First-principles data

DFT-r2SCAN gives ScAu6Zn6 (Immm, orthorhombic) (remark: metallic, and in good metals electrons carry most of the heat) a Pugh ratio (K/G) of 3.96, a compressional wave velocity of 3.43 km s⁻¹, a transverse elastic wave velocity v_t of 1.49 km s⁻¹, a Debye velocity of 1.68 km s⁻¹, a Debye temperature T_D of 198 K and a lower limit of lattice thermal conductivity of 0.56 W/m-K.

DFT-r2SCAN gives TaRu6Ga5 (Cmmm, orthorhombic) an average Bader volume per Ta atom of 12.1 Å³, an average Bader volume per Ru atom of 16.4 Å³ and an average Bader volume per Ga atom of 11.1 Å³.